Calculated properties

[DFT (r2SCAN)] SrBePF in P4/nmm: formation energy = -2.13 eV/atom
[DFT (r2SCAN)] monoclinic Ba16Zr3Ti12MoO48 in Cm: formation energy = -3.39 eV/atom
[DFT (r2SCAN)] orthorhombic Ba2MgAsP in Cmc2_1: formation energy = -1.23 eV/atom
[DFT (PBEsol)] monoclinic Ta2VC3 in C2/m: formation energy = -0.59 eV/atom
[DFT (r2SCAN)] orthorhombic Cu2CoO3 in Pmmn: formation energy = -0.84 eV/atom
[DFT (r2SCAN)] Ba8SrAu4ReO16 in Pm: formation energy = -2.10 eV/atom
[r2SCAN+rVV10] orthorhombic Sr2PtAgSn2 in Pmc2_1: formation energy = -0.73 eV/atom
[r2SCAN+rVV10] orthorhombic Li4Ba3As4 in Immm: formation energy = -1.13 eV/atom